Computed values

Co1 Ir2 Ni1 (space group Cm) by DFT-r2SCAN => maximum spin moment within an atomic sphere 1.92 μ_B
Ca1 Cu1 Mg14 O16 (space group Pmmm) by r²SCAN+U => maximum spin moment within an atomic sphere 0.68 μ_B